free-standing (001) slab of tetragonal (P42/nmc) Hf0.5Zr0.5O2 with 6 cation layers, indexed on a 3.6 × 3.6 × 5.2 Å cell, Hf and Zr in alternate planes, with 2 × (O added as a peroxide) on each face per 26 Å² cell
functional: r2SCAN on r2SCAN+rVV10 geometries
remark: not checked against measurements; the bare film is only metastable; it may have no barrier to the lower form; only metastable
reaction energy per O added to the bare film as a peroxide from O2 (negative if favourable): 0.405 eV

free-standing (112) slab of tetragonal (P42/nmc) HfO2 with 8 cation layers, indexed on a 3.6 × 3.6 × 5.2 Å cell, with 3 H2O taken up on each face per 36 Å² cell
functional: one-shot HSE06 on r2SCAN+rVV10 orbitals and geometries
remark: the same calculation in r2SCAN+rVV10 missed its lab check; the bare film is only metastable; it may have no barrier to the lower form; only metastable
[E(slab + n H2O) − E(bare slab) − n E(H2O)]/n: -1.427 eV